Simulation summary

transition-state theory on r2SCAN+rVV10 predicts that one N2 molecule in InGaZnO$_4$ glass (at the migration bottleneck of one glass model, centred 1.98 Å from the nearest atom before gas insertion, tightest contact 1.60 Å from guest N to host O) (remark: not checked against measurements; a learned potential made the glass; bonds of the glass change; the gas reacts beyond the saddle; the gas is partly an ion, which semilocal DFT favours; a lower path may be missing; uncertain by an order of magnitude or more; a real film may be far more permeable) has a log10 of that cell's dilute-gas permeability in mol/(m s Pa) at 25 °C of -77.7, a log10 of that cell's dilute-gas permeability in mol/(m s Pa) at 200 °C of -54.9 and a log10 of that cell's dilute-gas permeability in mol/(m s Pa) at 400 °C of -43.4. transition-state theory on r2SCAN+rVV10 predicts that one H2O molecule in As$_2$Se$_3$ glass (at the migration bottleneck of one glass model, centred 2.18 Å from the nearest atom before gas insertion, tightest contact 2.22 Å from guest H to host Se) (remark: not checked against measurements; a learned potential made the glass; a lower path may be missing; uncertain by an order of magnitude or more; a real film may be far more permeable) has a log10 of that cell's dilute-gas permeability in mol/(m s Pa) at 200 °C of -18.9 and a log10 of that cell's dilute-gas permeability in mol/(m s Pa) at 400 °C of -17.8. transition-state theory on r2SCAN+rVV10 gives one NH3 molecule in GeS$_2$ glass (at one cell's bottleneck, in a ring of 9 Ge and 9 S atoms, centred 2.21 Å from the nearest atom of the undisturbed glass, closest contact N to Ge 2.17 Å) (remark: not checked against measurements; a learned potential made the glass; a lower path may be missing; the top is approximate, as no saddle converged; uncertain by an order of magnitude or more; a real film may be far more permeable) a log10 of that cell's dilute-gas permeability in mol/(m s Pa) at 200 °C of -14.6 and a log10 of that cell's dilute-gas permeability in mol/(m s Pa) at 400 °C of -14.8. transition-state theory on r2SCAN+rVV10 predicts that one triplet O2 molecule in MgAl$_2$O$_4$ glass (at one cell's bottleneck, in a ring of 4 Al, 1 Mg and 5 O atoms, centred 1.93 Å from the nearest atom of the undisturbed glass, closest contact O to Al 2.22 Å) (remark: not checked against measurements; a learned potential made the glass; bonds of the glass change; the search can miss sites where the gas takes an electron or reacts; for the intact gas, which may also react with the glass; the gas is partly an ion, which semilocal DFT favours; some of the gas's spin passes to the glass; one of the path's saddles is unconfirmed, so the barrier may be too low; a lower path may be missing; uncertain by an order of magnitude or more; a real film may be far more permeable) has a log10 of that cell's dilute-gas permeability in mol/(m s Pa) at 25 °C of -88.0, a log10 of that cell's dilute-gas permeability in mol/(m s Pa) at 200 °C of -61.2 and a log10 of that cell's dilute-gas permeability in mol/(m s Pa) at 400 °C of -47.5. transition-state theory on r2SCAN+rVV10 predicts that one N2 molecule in TiSi$_2$O$_6$ glass (at one cell's bottleneck, in a ring of 3 Ti, 3 Si and 6 O atoms, centred 2.08 Å from the nearest atom of the undisturbed glass, closest contact N to O 2.59 Å) (remark: not checked against measurements; a learned potential made the glass; uncertain by an order of magnitude or more; a real film may be far more permeable) has a log10 of that cell's dilute-gas permeability in mol/(m s Pa) at 25 °C of -35.4, a log10 of that cell's dilute-gas permeability in mol/(m s Pa) at 200 °C of -28.0, a log10 of that cell's dilute-gas permeability in mol/(m s Pa) at 400 °C of -24.2 and a log10 of that cell's dilute-gas permeability in mol/(m s Pa) at 900 °C of -20.2.